Calculated properties

harmonic transition-state theory on optB88-vdW//rev-vdW-DF2 run on the reaction Ru(dmbd)(CO)3* + O* → Ru(dmbd)(CO)2* + CO2* on Ru(0001), dmbd: 2,3-dimethylbutadiene (remark: the same calculation in rev-vdW-DF2 missed its lab check on barriers; a ligand is bound by another atom than usual; only an estimate, as no saddle converged) finished: common logarithm of the rate constant of the forward reaction in s⁻¹ per site, at 200 °C and unit coverages = -6.2, common logarithm of the rate constant of the forward reaction in s⁻¹ per site, at 300 °C and unit coverages = -2.6, common logarithm of the rate constant of the forward reaction in s⁻¹ per site, at 400 °C and unit coverages = -0.2
harmonic transition-state theory on RPBE//rev-vdW-DF2 run on elementary step HCOOH* + Cl* → HCOO* + HCl* on Mo(111) (remark: freeing the products takes more than this barrier; no saddle, and the path may rise further; a reactant or product has no intact minimum) finished: common logarithm of the rate constant of the forward reaction in s⁻¹ per site, at 200 °C and unit coverages = 1.6, common logarithm of the rate constant of the forward reaction in s⁻¹ per site, at 300 °C and unit coverages = 3.4, common logarithm of the rate constant of the forward reaction in s⁻¹ per site, at 400 °C and unit coverages = 4.7
harmonic transition-state theory on rev-vdW-DF2 run on CHCCCH2CHC(a) → CHCCCHCHC(a) + H(a) on the Rh(211) facet (remark: this method missed its lab check on barriers) finished: log10(k1/s⁻¹), forward step, T = 200 °C = 4.2, log10(k1/s⁻¹), forward step, T = 300 °C = 5.8, log10(k1/s⁻¹), forward step, T = 400 °C = 6.9, log10 of the reverse rate coefficient in s⁻¹ per surface site at 300 °C, for unit coverages of the reacting species = 3.4